Br2 Cd1 I2 Pb1 (C2/m), sheet, 3 ML | HSE06+D3(BJ) (remark: doubtful) | hole mass (harmonic mean over directions): 0.700 m_e
NaTaN2 (I-42d) | TASK (remark: doubtful) | hole mass (harmonic mean over directions): 1.905 m_e
ordered Hf0.5Zr0.5Si0.5Ge0.5O4 (I-4m2) | WC | hole mass (harmonic mean over directions): 2.732 m_e
NaLi2MoO3F3 (R3) | LDA | hole mass (harmonic mean over directions): 3.594 m_e | shear modulus (Hill average): 35.66 GPa | Young's modulus (Hill average): 90.46 GPa | elastic constant C11: 116.8 GPa | elastic constant C12: 42.52 GPa | elastic constant C13: 37.91 GPa
wolframite-type GaNbO4 | r²SCAN+D3(BJ)-ATM (remark: doubtful) | hole mass (harmonic mean over directions): 2.119 m_e
UO2F2 (R-3m) | rVV10 | hole mass (harmonic mean over directions): 4.792 m_e
BaCuCrTeS2 (P21/m) | HSE06 (remark: doubtful) | hole mass (harmonic mean over directions): 0.918 m_e
Fr1 Hg1 Li1 Se2 (I-4m2) | r2SCAN | hole mass (harmonic mean over directions): 0.443 m_e
S1 Sb2 Te2 (Pm) | r²SCAN+rVV10 (remark: doubtful: the gap is so narrow that the bands may be inverted) | hole mass (harmonic mean over directions): 0.123 m_e
In2Te5(II), sheet, 2 ML | vdW-DF-cx | hole mass (harmonic mean over directions): 0.831 m_e
Al5P3As2 (Cm) | r2SCAN | hole mass (harmonic mean over directions): 0.363 m_e
As1 Fr1 Li2 (Pmmn) | PBEsol (remark: doubtful) | hole mass (harmonic mean over directions): 0.325 m_e
Cs3GaF6 (R-3) | optPBE-vdW (remark: doubtful) | hole mass (harmonic mean over directions): 6.492 m_e
LuScS2Br2 (Pmm2), sheet, 2 layers | r²SCAN+D3(BJ) (remark: doubtful) | hole mass (harmonic mean over directions): 0.473 m_e
β-InSe, sheet, 1-layer | r²SCAN+D3(BJ) | hole mass (harmonic mean over directions): 4.084 m_e
TlSe-type KInS2 | MGGAC | hole mass (harmonic mean over directions): 1.081 m_e
ordered In0.2Ga0.8P0.2As0.8 (R3m) | r2SCAN | hole mass (harmonic mean over directions): 0.152 m_e
Pt2 S2 Se4 Zr1 (Cm) | r²SCAN+rVV10 (remark: doubtful) | hole mass (harmonic mean over directions): 1.196 m_e
Hg1 Li2 S3 Sn1 Te1 (Cm) | r2SCAN | hole mass (harmonic mean over directions): 0.918 m_e
Os1 P12 Ru2 (P1) | r²SCAN+rVV10 (remark: doubtful) | hole mass (harmonic mean over directions): 0.583 m_e
Bi5 S4 Sb1 Te5 (Cm), sheet, 2 ML | r²SCAN+D3(BJ) (remark: doubtful) | hole mass (harmonic mean over directions): 2.116 m_e
Bi2 Cu1 Rb5 (R-3m) | TASK (remark: doubtful) | hole mass (harmonic mean over directions): 1.827 m_e
Mg1 O4 W1 (C2/c) | vdW-DF-cx (remark: doubtful) | hole mass (harmonic mean over directions): 1.447 m_e
hexagonal SrNiO3 (P63/mmc) | r²SCAN+rVV10 | hole mass (harmonic mean over directions): 3.579 m_e